Hf2ZrN2 (R3m), (11-20) face, thickness t = 8.0 Å
functional: DFT-PBEsol
E_vac − EF: 3.45 eV

MnHfSb2 (P-3m1), (10-10) surface, 3.4 Å film
functional: DFT-PBEsol
E_vac − EF: 4.58 eV

Sc3Rh2PdGa3 (P-62m), (10-10) surface, 18.6 Å film
functional: hybrid DFT (HSE06)
E_vac − EF: 3.85 eV

YGaGe (P3m1), (11-20) face, thickness t = 8.2 Å
functional: r²SCAN+D3(BJ)-ATM
E_vac − EF: 4.16 eV

YTi2Co2 (I4/mmm), (100) face, thickness t = 16.4 Å
functional: r²SCAN+rVV10
E_vac − EF: 3.85 eV

Zr2IrPtSi2 (Pmn21), (100) face, thickness t = 3.9 Å
functional: DFT-PBEsol
E_vac − EF: 4.33 eV

MgIrRhAl (F-43m), (110) face, thickness t = 8.5 Å
functional: HSE12s
E_vac − EF: 4.40 eV

TaSn3S2Se6 (P2/m), 2D sheet, 2-layer stack
functional: DFT (LDA)
remark: doubtful
E_vac − EF: 5.64 eV

columbium, film with its surfaces parallel to the (001) planes, ~14 Å thick
functional: DFT (LDA)
E_vac − EF: 4.76 eV

YNi2Zn (Pmma), (001) face, thickness t = 6.5 Å
functional: SG4
E_vac − EF: 3.40 eV

Ir8Co (I4/mmm), (110) face, thickness t = 11.4 Å
functional: DFT (r2SCAN)
E_vac − EF: 5.60 eV

Ta4Mo, film with its surfaces parallel to the (001) planes, t_film ≈ 8 Å, surface ∥ parent {100}_cubic
functional: hybrid DFT (HSE06)
E_vac − EF: 3.95 eV